DFT results

At the r2SCAN+rVV10 level, one Cu atom on free-standing monolayer 1T-SnS2 with two S vacancies, one in each face and as close as they can be (remark: not checked against measurements) shows a barrier to pass through the sheet from where it lands of 0.98 eV.
At the r2SCAN+rVV10 level, one Hf atom on free-standing monolayer h-BN with a single B vacancy whose 3 rim atoms are replaced by O (remark: not checked against measurements) shows a barrier to pass through the sheet from where it lands of 2.12 eV.
At the rev-vdW-DF2 on r2SCAN+rVV10 geometries level, single aluminum adatom on suspended monolayer ZrS₂ (1T polytype) without defects (remark: not checked against measurements; may not be converged) shows a barrier to pass through the sheet from where it lands of 2.55 eV.
At the RPBE on r2SCAN+rVV10 geometries level, one V atom on free-standing monolayer 1H-WS2 with two neighbouring S vacancies in the upper face (remark: not checked against measurements) shows a barrier to pass through the sheet from where it lands (from above) of 3.29 eV and a barrier to pass through the sheet from where it lands (from below) of 1.49 eV.
According to r2SCAN+rVV10, one Ni atom on a substrate-free 1T-HfS₂ single layer with an isolated S vacancy in the upper atomic plane of S (remark: not checked against measurements) has a barrier to pass through the sheet from where it lands (from above) of 1.63 eV and a barrier to pass through the sheet from where it lands (from below) of 1.60 eV.
According to RPBE on r2SCAN+rVV10 geometries, single Cs atom on freestanding pristine monolayer 1H-MoTe₂ (remark: not checked against measurements) has a barrier to pass through the sheet from where it lands of 7.61 eV and a barrier to pass through the sheet from its deepest site of 7.63 eV.
At the HSE06+rVV10 on r2SCAN+rVV10 geometries level, one Mo atom on free-standing pristine monolayer 1T-PtS2 (remark: not checked against measurements; a trap on the path costs more to leave; this method shows no barrier at that structure) shows a barrier to pass through the sheet from where it lands of -0.01 eV.
According to RPBE on r2SCAN+rVV10 geometries, a single In atom on freestanding graphene containing a 21.8° tilt grain boundary composed of 5-7 rings (remark: not checked against measurements) has a barrier to pass through the sheet from where it lands of 8.63 eV.
According to HSE06+rVV10 on r2SCAN+rVV10 geometries, one Ga atom on a perfect InSe monolayer without a substrate (remark: not checked against measurements; may not be converged) has a barrier to pass through the sheet from where it lands of 1.15 eV.
At the RPBE on rev-vdW-DF2 geometries level, single Ir atom on freestanding 1H-NbS₂ monolayer with one S vacancy in the top S layer (remark: not checked against measurements; from below, a trap on the path costs more to leave) shows a barrier to pass through the sheet from where it lands (from above) of 1.74 eV and a barrier to pass through the sheet from where it lands (from below) of 0.94 eV.
At the RPBE on rev-vdW-DF2 geometries level, single Bi atom on free-standing ML 1H-TaS₂ with one empty S column (remark: not checked against measurements) shows a barrier to pass through the sheet from where it lands of 2.45 eV.
According to rev-vdW-DF2 on r2SCAN+rVV10 geometries, Mg adatom on free-standing graphene with a divacancy (remark: not checked against measurements; a trap on the path costs more to leave; leaving the opening costs more) has a barrier to pass through the sheet from where it lands of 0.25 eV.
According to r2SCAN+rVV10, single Fe adatom on a free-standing pristine hexagonal SiO₂ bilayer (remark: not checked against measurements) has a barrier to pass through the sheet from where it lands of 0.41 eV.
According to r2SCAN+rVV10, Na adatom on free-standing 1H-MoS₂ monolayer with a θ = 21.8° 5-7 tilt GB featuring S-S bonds (remark: not checked against measurements) has a barrier to pass through the sheet from where it lands of 3.37 eV.
According to r2SCAN+rVV10, one lithium atom on a free-standing, defect-free graphene sheet (remark: not checked against measurements) has a barrier to pass through the sheet from where it lands of 7.58 eV.
At the rev-vdW-DF2 on r2SCAN+rVV10 geometries level, one Pt atom on free-standing pristine monolayer h-BN, at 6% biaxial tension (remark: not checked against measurements) shows a barrier to pass through the sheet from where it lands of 3.65 eV.
According to RPBE on r2SCAN+rVV10 geometries, one Ta atom on free-standing monolayer h-BN with a four-atom hole (one B and its three neighbours) (remark: not checked against measurements; leaving the opening costs more) has a barrier to pass through the sheet from where it lands of 0.03 eV.
At the r2SCAN+rVV10 level, V adatom on free-standing graphene with a hexavacancy (one six-membered ring missing) whose 6 rim atoms are replaced by O (remark: not checked against measurements; the atom falls into the opening, which then holds it; leaving the opening costs more) shows a barrier to pass through the sheet from where it lands of 0.00 eV.
At the r2SCAN+rVV10 on rev-vdW-DF2 geometries level, lone copper adatom on suspended monolayer 1H-TaS₂ with a tantalum monovacancy (remark: not checked against measurements; a trap on the path costs more to leave; leaving the opening costs more; noisy, as this method makes the sheet falsely magnetic) shows a barrier to pass through the sheet from where it lands of 0.00 eV.
According to RPBE on r2SCAN+rVV10 geometries, single Ga atom on free-standing ML 1H-WS₂ with one empty S column (remark: not checked against measurements) has a barrier to pass through the sheet from where it lands of 4.13 eV.
At the rev-vdW-DF2 on r2SCAN+rVV10 geometries level, one Ru atom on free-standing pristine graphene, at 4% biaxial tension (remark: not checked against measurements; assumes that the spin changes freely) shows a barrier to pass through the sheet from where it lands of 6.26 eV.
At the rev-vdW-DF2 on r2SCAN+rVV10 geometries level, single Ca atom on freestanding 1H-MoS₂ monolayer with one S vacancy in the top S layer (remark: not checked against measurements; an electronic state is unsure) shows a barrier to pass through the sheet from where it lands (from above) of 7.16 eV and a barrier to pass through the sheet from where it lands (from below) of 5.98 eV.
At the RPBE on r2SCAN+rVV10 geometries level, one Mo atom on free-standing monolayer 1H-MoS2 with a vacancy of one Mo and all its six S neighbours (remark: not checked against measurements; the empty opening is metastable; leaving the opening costs more) shows a barrier to pass through the sheet from where it lands of 0.78 eV.
According to r2SCAN+rVV10 on rev-vdW-DF2 geometries, single Ta atom on freestanding pristine monolayer 1H-NbS₂ (remark: not checked against measurements; noisy, as this method makes the sheet falsely magnetic) has a barrier to pass through the sheet from where it lands of 2.29 eV.
According to HSE06+rVV10 on r2SCAN+rVV10 geometries, one Pd atom on unsupported monolayer h-BN with one missing N atom (remark: not checked against measurements) has a barrier to pass through the sheet from where it lands (from above) of 3.91 eV and a barrier to pass through the sheet from where it lands (from below) of 3.91 eV.
At the RPBE on r2SCAN+rVV10 geometries level, single Sb atom on free-standing ML 1H-WS₂ with one empty S column (remark: not checked against measurements) shows a barrier to pass through the sheet from where it lands of 4.97 eV.
According to RPBE on r2SCAN+rVV10 geometries, one K atom on free-standing monolayer 1H-MoS2 with Nb in place of one Mo (remark: not checked against measurements) has a barrier to pass through the sheet from where it lands of 12.17 eV.
According to rev-vdW-DF2 on r2SCAN+rVV10 geometries, single palladium adatom on suspended monolayer PtSe₂ (1T polytype) without defects (remark: not checked against measurements; may not be converged) has a barrier to pass through the sheet from where it lands of 2.14 eV.
According to r2SCAN+rVV10, one Cr atom on free-standing monolayer h-BN with a single B vacancy, at 4% biaxial tension (remark: not checked against measurements; leaving the opening costs more) has a barrier to pass through the sheet from where it lands of 0.78 eV.
According to HSE06+rVV10 on r2SCAN+rVV10 geometries, single Cd atom on freestanding pristine monolayer 1H-MoTe₂ (remark: not checked against measurements; assumes that the spin changes freely) has a barrier to pass through the sheet from where it lands of 3.06 eV.
According to rev-vdW-DF2 on r2SCAN+rVV10 geometries, single Y atom on unsupported 1H-phase MoS₂ monolayer with a pore left by removing one Mo and its full shell of six S (remark: not checked against measurements; the empty opening is metastable; leaving the opening costs more) has a barrier to pass through the sheet from where it lands of 0.54 eV.
At the rev-vdW-DF2 on r2SCAN+rVV10 geometries level, one Fe atom on a free-standing 1H-WSe₂ sheet with a WSe3 vacancy complex cut from the top side, three Se neighbours of the missing W being absent (remark: not checked against measurements; the top is a crossing of two electronic states; assumes that the spin changes freely; leaving the opening costs more) shows a barrier to pass through the sheet from where it lands (from above) of 0.23 eV and a barrier to pass through the sheet from where it lands (from below) of 0.08 eV.